Cs2RbInF6 (space group Fm-3m) by r²SCAN → r2SCAN band gap without spin-orbit coupling 6.35 eV
LaScGe2O7 (space group C2) by r²SCAN → r2SCAN band gap without spin-orbit coupling 4.66 eV
orthorhombic Ca₃Sn₂O₇ (space group Cmcm, no. 63) by r²SCAN → r2SCAN band gap without spin-orbit coupling 3.33 eV
orthorhombic Na₂UO₄ (sodium monouranate) (space group Pbam, no. 55) by r²SCAN → r2SCAN band gap without spin-orbit coupling 2.13 eV
C18H12N2O4Zn (space group P-1) by r²SCAN → r2SCAN band gap without spin-orbit coupling 2.79 eV
orthorhombic Na₃NbOF₆ (space group P2₁2₁2₁, no. 19) by r²SCAN → r2SCAN band gap without spin-orbit coupling 5.92 eV
rhombohedral La₂MgPdO₆ (space group R-3, no. 148) by r²SCAN → r2SCAN band gap without spin-orbit coupling 2.17 eV
cubic Fr₂RbScBr₆ (space group Fm-3m, no. 225) by r²SCAN → r2SCAN band gap without spin-orbit coupling 3.77 eV